We ran PET-OMat-S (machine-learned potential) on MgCd2Zn3O6 in P3m1 and found that its bulk elastic modulus is 108 GPa. When Cs₂TiBrI₅ in I4mm is calculated with PET-OMAD-S (machine-learned potential), the bulk elastic modulus is 12 GPa. We ran GFN1-xTB (tight binding) on Al5P4Bi in I-4 and found that its bulk elastic modulus is 59 GPa. We ran PET-MAD-S 1.6 (machine-learned potential) on LiAlF4 in P-43m and found that its bulk elastic modulus is 48 GPa.